DFT results

Within ωB97X-D3(BJ), gaseous LaCp2Br (name: bromobis(cyclopentadienyl)lanthanum) is found to have a ZPE of 4.600 eV.
Within ωB97X-D3(BJ), gaseous BMe3(thf) (name: trimethyl(tetrahydrofuran)boron) is found to have a ZPE of 6.423 eV.
Within ωB97X-D3(BJ), gaseous ScH(iPr)2⁻ (doublet, rearranged, anion of: hydridodiisopropylscandium) is found to have a ZPE of 5.068 eV.
gaseous PtCpMe3⁻ (doublet, rearranged, anion of: (cyclopentadienyl)trimethylplatinum) was studied in ωB97X-D3(BJ), where its ZPE equals 5.183 eV.
gaseous BMe2(hfac) (name: (hexafluoroacetylacetonato)dimethylborane) was studied in ωB97X-D3(BJ), where its ZPE equals 4.025 eV.
gaseous Pt(MeCp)Me2(NH2) (name: amidodimethyl(methylcyclopentadienyl)platinum) was studied in ωB97X-D3(BJ), where its ZPE equals 5.810 eV.
gaseous Mo(CO)5(NMe3)⁻ (doublet, in loosely held pieces, anion of: pentacarbonyl(trimethylamine)molybdenum) was studied in ωB97X-D3(BJ), where its ZPE equals 4.404 eV.
gaseous Mo(CO)4(py)⁺ (doublet, cation of: tetracarbonyl(pyridine)molybdenum) was studied in ωB97X-D3(BJ), where its ZPE equals 3.390 eV.